Computed values

Q: What does transition-state theory on rev-vdW-DF2//r2SCAN+rVV10 (no better than guessing on published processes) give for the initial uptake of HfCl4 after the inhibitor (dimethylamino)dimethyl(octyl)silane (100 Pa; a full layer wherever it stays) on bare W(110) against amorphous Si3N4 having 4.3 NH2 and 4.3 NH sites per nm² (precursor gas at 10 Pa) (remark: this method missed its lab check on sticking probabilities; first steps on ideal surfaces, not a film's selectivity; one patch of a glass that a learned potential made; the slab has a lower form; this approach missed its lab check on selectivity; uptake on Si3N4 may be too high; uptake on W(110) is rough)?
A: The orders of magnitude by which uptake on W(110) is faster than on Si3N4 at 150 °C is -7.3 and the orders of magnitude by which uptake on W(110) is faster than on Si3N4 at 250 °C is -7.0.